Calculated properties

With mBJ, we obtain for PbTiO2Te [P4mm] a harmonic average of the effective mass of holes over crystal directions of 0.526 m_0.

Calculations on Sn3GeO8 [P2] (+2% uniaxial strain along [010], other dimensions held) with PBEsol (remark: doubtful) yield a harmonic average of the effective mass of holes over crystal directions of 2.664 m_0.

Calculations on MgZnGa4O8 [F-43m] with PBEsol (remark: doubtful) yield a harmonic average of the effective mass of holes over crystal directions of 2.325 m_0.

With PBEsol, we obtain for In2GaAlO6 [R3] (-4.5% (0001) biaxial strain, out-of-plane dimension fixed) (remark: doubtful) a harmonic average of the effective mass of holes over crystal directions of 2.114 m_0.

Calculations on SnZrO3 [P4mm] with PBE yield a harmonic average of the effective mass of holes over crystal directions of 0.545 m_0.

With rev-vdW-DF2, we obtain for PbCdSSe [R3m] (+3% biaxial strain parallel to (0001)) a harmonic average of the effective mass of holes over crystal directions of 0.551 m_0, a strain energy per atom of 12.27 meV atom⁻¹ and a ⟨σ∥⟩ (tension positive) of 2.659 GPa.

With PBEsol, we obtain for HfZr2SiO8 [P-4m2] (remark: doubtful) a harmonic average of the effective mass of holes over crystal directions of 1.365 m_0.

With PBE, we obtain for Sn3Ge3N8 [Pm] (remark: doubtful) a harmonic average of the effective mass of holes over crystal directions of 1.633 m_0.

In the lab, SiC (6H, P63mc) shows a hole mass of 1 m_e (p-type, Hall measurements). Calculations on 21R-SiC [R3m] (+1.5% strain along [1-100], no Poisson relaxation) with PBEsol yield a harmonic average of the effective mass of holes over crystal directions of 0.567 m_0, a strain energy per atom of 3.475 meV atom⁻¹ and a uniaxial stress (tension positive) of 7.193 GPa.

In experiments on unstrained TiO2 (anatase, I41/amd), the hole mass is 0.8 m_e. Calculations on TiO2 [P3221] (+2.4% biaxial strain parallel to (0001)) with PBE (remark: doubtful) yield a harmonic average of the effective mass of holes over crystal directions of 1.594 m_0.

With PBEsol, we obtain for AlB3N2P2 [Cm] a harmonic average of the effective mass of holes over crystal directions of 0.430 m_0.

With r2SCAN+D3(BJ)-ATM, we obtain for LaYAl2O6 [P4/mmm] (remark: doubtful) a harmonic average of the effective mass of holes over crystal directions of 0.865 m_0.

Calculations on WMoSe3Te [P3m1] (-3.6% biaxial strain in the (0001) plane) with LDA yield a harmonic average of the effective mass of holes over crystal directions of 3.354 m_0.

With PBE, we obtain for Hf2ZrGeS8 [P-42m] (at 5 gigapascals) (remark: doubtful) a harmonic average of the effective mass of holes over crystal directions of 0.957 m_0.

Calculations on Ba2BiNbO6 [Amm2] with r2SCAN yield a harmonic average of the effective mass of holes over crystal directions of 0.276 m_0.

Calculations on Mg2SSe [Cm] with PBEsol yield a harmonic average of the effective mass of holes over crystal directions of 0.675 m_0.

With PBE, we obtain for YGa2AlN4 [R3m] (remark: doubtful) a harmonic average of the effective mass of holes over crystal directions of 0.550 m_0.

Calculations on Cd3ZnTe2Se2 [Amm2] ([001] axis strained uniaxially by -3.6%) with PBEsol yield a harmonic average of the effective mass of holes over crystal directions of 0.154 m_0, a strain energy per atom of 3.286 meV atom⁻¹ and a uniaxial stress (tension positive) of -0.894 GPa.

Calculations on BaTiO2S [Pm] (-2.4% strain along [010], no Poisson relaxation) with PBEsol yield a harmonic average of the effective mass of holes over crystal directions of 0.659 m_0.

With PBEsol, we obtain for cubic Cs3Sb [Fm-3m] (+2.4% uniaxial strain along [110]) a harmonic average of the effective mass of holes over crystal directions of 0.601 m_0, a strain energy per atom of 0.983 meV atom⁻¹ and a uniaxial stress (tension positive) of 0.302 GPa.

Calculations on Sc5GaN6 [C2/m] with PBEsol (remark: doubtful: the gap is so narrow that the bands may be inverted) yield a harmonic average of the effective mass of holes over crystal directions of 0.452 m_0.

With PBE, we obtain for GeSi3 [P2/m] ([100] axis strained uniaxially by +0.5%) (remark: doubtful: the gap is so narrow that the bands may be inverted) a harmonic average of the effective mass of holes over crystal directions of 0.202 m_0.

With AM05, we obtain for LaScB2Te6 [R-3] a harmonic average of the effective mass of holes over crystal directions of 0.377 m_0.

With optB88-vdW, we obtain for Li2GeMoO6 [R-3] (at 2 gigapascals) a harmonic average of the effective mass of holes over crystal directions of 1.963 m_0.